Formula; Space group; System; Method; Remark; Result
Mg4ZnS3Se2; Cm; -; HSE06 hybrid DFT; -; mean Mg–neighbor distance (4 nearest neighbors) 2.500 angstrom
In3AlAs4; Pm, No. 6; Cd_Al defect (site 1 of 2), substituted fraction x = 1/4; HSE06 hybrid DFT; -; calculated ε(lowest unoccupied) − ε(highest occupied) 0.000 eV
Ba3Ni2O6; I4/mmm, No. 139; (101) facet, film 7.6 angstroms in thickness; r2SCAN meta-GGA; -; total magnetic moment per atom 0.36 Bohr magnetons per atom
Hf2ZrN2; R3m, No. 160; (11-20) facet, film 9.6 angstroms in thickness; HSE06 hybrid DFT; -; electron work function 3.41 eV
Zr2Fe3Si; P6_3/mmc, No. 194; (10-10) facet, film 8.5 angstroms in thickness; HISS; doubtful: it includes the strain energy of another functional's geometry; surface energy 1.99 J/m2
Ta2CrC3; P-3m1, No. 164; neutral Va_Cr defect, calculated in a cell of 48 atoms; DFT (PBEsol); -; "average DOS within approximately ±0.4 eV of the Fermi level 0.434 states/eV per atom; spin polarisation in the vicinity of the Fermi level 16.18 %; total magnetic moment per cell 6.599 μB; largest atomic spin magnetic moment 1.565 μB"
Li2CaI4; C2/m, No. 12; (110) facet, film 17.3 angstroms in thickness; DFT-LDA; -; electron affinity χ 3.00 eV
MgCdTe2; R3m; (11-20) surface, 9.2 Å film; DFT (PBEsol); -; valence band maximum below the vacuum level 5.56 eV
lutetium disilicate; C2/m, No. 12; La_Lu defect, substituted fraction x = 1/6; HSE06 hybrid DFT; -; ΔE_sub 0.21 eV
Nb3Mo3AgAl; R3, No. 146; -; DFT (PBEsol); -; average DOS within approximately ±0.4 eV of the Fermi level 1.054 states/eV per atom
ε-Fe3Ge; -; (10-10) facet, film 4.4 angstroms in thickness; MACE-MPA-0 (machine-learned potential); -; surface energy 1.41 J/m2
Hf4InC2Sb; -; (11-20)-oriented film, film thickness ~8 Å, plane indexed on the ordered lattice, P replacing the outermost Sb atoms; DFT (PBEsol); -; "average nearest-neighbor distance 2.358 angstrom; separation of the outermost nuclei along the surface normal 7.016 angstrom; substituent–host nearest-neighbor distance in the film 2.658 angstrom"